Crystal	Space group	Case	Functional	Nearest-neighbor distance averaged over all atoms [angstrom]	Height difference between the highest and lowest nuclei in the film [angstrom]	Smallest interatomic separation [angstrom]
ZnHg2Te3	I-4m2	(100) facet, 4.5 Å thick	HSE06	2.675	2.829	2.582